First-principles data

[PBEsol ΔSCF on r²SCAN+rVV10 geometries] pristine RuAl (110) facet, Cl atom (in Cl3Nb; bonded to Nb, and to Ru of the surface) of reacted NbCl5 (split into Cl3Nb (on Al and Ru) and 2 × Cl (on Al and Ru)), adsorbate coverage of 1.00 per nm² (remark: its lab check passed, but had no case like this; other products may be lower): Fermi-referenced Cl 2p3/2 XPS binding energy calibrated to a single measured peak = 198.84 eV